Within LAK on r2SCAN geometries, an O atom (bonded to 1 In and 2 Ga; 3.00 Å from the defect) at an O vacancy (charge +2; the missing O was bonded to 2 Ga and 1 Zn; nearest metals Ga at 2.3 Å, Zn at 2.4 Å, Ga at 2.6 Å, Ga at 3.5 Å and Ga at 3.6 Å) in In-Ga-Zn oxide (amorphous, 1:4:1 metal atomic ratio) (remark: such values missed their lab check; a learned potential made the glass) is found to have a ¹⁷O QCC (C_Q) of 4.44 MHz.
Within LAK on r2SCAN geometries, a Ga atom (bonded to 5 O at 1.87 to 2.13 Å) in amorphous In-Ga oxide (In:Ga = 1:5) (defect-free, quenched sample 5) (remark: such values missed their lab check; a learned potential made the glass) is found to have a ⁷¹Ga quadrupole coupling constant (C_Q) of -11.8 MHz.
Au replacing Si (Au_Si) in 4H-SiC (4H polytype, charge 0, spin 3/2, on the hexagonal site of Si, about C3v symmetry, nucleus: C with 4 Si at 1.87 to 1.89 Å, 4.77 Å from the atom with the most spin, mean of 6 alike) was studied in r2SCAN on HSE06 geometries, where its spin-up minus spin-down electron count in the atom's Voronoi cell equals 0.042 electrons.
Within HSE06 on r2SCAN geometries, an In atom (bonded to 6 O; 2.64 Å from the defect) at interstitial H (charge -1; as a hydroxyl; nearest metals In at 2.6 Å, In at 2.6 Å, In at 2.6 Å, Ga at 2.7 Å and Zn at 2.9 Å) in amorphous In-Ga-Zn oxide (In:Ga:Zn = 5:1:6) (remark: such values missed their lab check, which had only other elements; a learned potential made the glass; it may ionize in a larger cell; metals trap two of the electrons, and in HSE06 such forms are almost never as stable as charge +1; includes a lasting rearrangement of the glass) is found to have a C_Q(¹¹⁵In) of -341 MHz.
Within ωB97M-V/C-PCM//B3LYP-D4, the aqueous oxidation of the Si-H bond of Si(GeH3)3-H (a cluster model of SiGe) by ClO⁻ (3 further explicit waters, etchant at 1 mol/L, multistep oxidation) (remark: this method missed its lab check; only the oxidant's O transfer was searched, and its Cl transfer may be much faster) is found to have an overall free-energy barrier ΔG‡ (25 °C, largest climb from the reactants or any earlier minimum) of 92.3 kJ mol⁻¹ and a log10 of the Eyring rate constant per bond (s⁻¹) at 25 °C and 1 M etchant of -3.4.
A pair made of Sc replacing Mg and an O vacancy defect (Sc_Mg–v_O) in MgO in Fm-3m (charge 0, spin 1/2, about C2v symmetry, nucleus: O with 6 Mg at 2.07 to 2.11 Å, 4.61 Å from the atom with the most spin, mean of 2 alike) was studied in DD-PBE0 on HSE06 geometries, where its ¹⁷O isotropic hyperfine coupling constant equals 4.24 MHz, its ¹⁷O dipolar hyperfine coupling T (A∥ = a_iso + 2T) equals 0.28 MHz, its CQ(¹⁷O) equals -0.09 MHz and its spin-up minus spin-down electron count in the atom's Voronoi cell equals -0.003 electrons.
Co on In's site in InAl3As4 in P-43m (an ordered alloy, with the pure elements as reservoirs) was studied in r2SCAN with HSE06 band edges (remark: not checked against measurements), where its E_form (EF at midgap) equals 1.34 eV and its preferred defect charge q with the electron chemical potential at mid-gap equals -1 e.
Within HSE06 on r2SCAN geometries, an O atom (neighbours Ga at 1.85 Å (which has 4 O), Zn at 1.92 Å (5 O), In at 2.04 Å (5 O); 3.28 Å from the defect) at an O vacancy (charge 0; the missing O was bonded to 1 In, 1 Ga and 2 Zn; nearest metals Ga at 1.6 Å, In at 1.6 Å, Zn at 2.7 Å, Zn at 2.9 Å and Ga at 3.1 Å) in amorphous In-Ga-Zn oxide (In:Ga:Zn = 1:1:2) (remark: such values missed their lab check; a learned potential made the glass) is found to have a ¹⁷O QCC (C_Q) of 5.72 MHz and an asymmetry parameter of the nuclear quadrupole interaction of 0.19.